According to r2SCAN+rVV10, Cl1 Ga1 Mg1 S2 [R3m, #160] has an exfoliation energy of 16.0 meV/Å².
According to DFT-HSE06, As1 Ge1 S4 Zr2 [P-3m1, #164] has a computed least direct gap of 1.24 eV, a computed band gap with spin-orbit coupling of 0.60 eV, a density of 3.66 g/cm³ and an energy above competing phases of 12 meV/atom.
According to DFT-r2SCAN, N4 Sc1 Ti5 [Pmmm, #47] has a density of 4.77 g/cm³, an energy above competing phases of 26 meV/atom, a cohesive energy of 6.35 eV/atom and a states at Fermi level of 0.45 per eV per atom.
At the DFT-r2SCAN level, MnFeCo2 [Fm-3m] shows a bulk modulus of 200 GPa.
At the HSE06 with spin-orbit coupling level, Br1 Mg1 Na2 Sb1 [P-3m1, #164] shows an excess of the least direct gap over the band gap by HSE06 with spin-orbit coupling of 0.00 eV and a narrowing of HSE06's band gap by spin-orbit coupling of 0.21 eV.
At the DFT-r2SCAN level, N4 Sc4 Zr1 [R-3m, #166] shows an energy above competing phases of 47 meV/atom and a states at Fermi level of 0.38 per eV per atom.
At the DFT-r2SCAN level, the He interstitial in Hf2 O16 Pa3 Y3 [C222, #21] (remark: in a cell of 24 atoms) shows a binding energy of one added He atom of -0.89 eV and a volume that one added He atom takes up of 2.4 Å³.
According to r2SCAN+rVV10, O1 Te1 Th1 [P4/nmm, #129] has a magnetic moment of 0.0 μB/atom.